Calculated properties

## orthorhombic FeS₂, under uniaxial strain of +1.6% in the [001] direction
GW (G0W0@PBE) results
remark: doubtful
calculated band gap: 0.00 eV

## wurtzite MgSe (P63mc)
vdW-DF-cx results
energy of formation: -1.30 eV per atom
observed: MgSe (phase not stated): formation enthalpy -65.2 kcal/mol, or -1.41 eV/atom (298 K)

## GeSSe, sheet, under an in-plane biaxial strain of +3%
SCAN results
remark: without LO-TO splitting
top optical phonon: 356 cm⁻¹

## tetragonal IrNiSi₄ (P4/mmm)
r²SCAN results
density: 7.119 g/cm³
mean distance to the nearest neighbour: 2.368 Å
lattice constant a: 3.922 Å
lattice constant c: 5.509 Å
mean distance from the Ir site to its 8 nearest neighbours: 2.441 Å

## orthorhombic HfZr₃O₈ (C222)
MACE-MPA-0 (machine-learned potential) results
volume: 14.8 Å³ per atom

## monoclinic Ti₃MoN₂ (Pc)
PET-OMat-S (machine-learned potential) results
bulk modulus: 185 GPa

## zinc-blende ZnO, +3% strain along [111], no Poisson relaxation
GGA-PBEsol results
calculated smallest direct gap: 0.509 eV
observed: unstrained ZnO (zinc blende, F-43m): band gap 3.27 eV

## tetragonal Hf₄N₃ (I4/mmm), biaxial ε∥ = +0.5%, (001) plane
SevenNet-l3i5 (machine-learned potential) results
volume: 13.4 Å³ per atom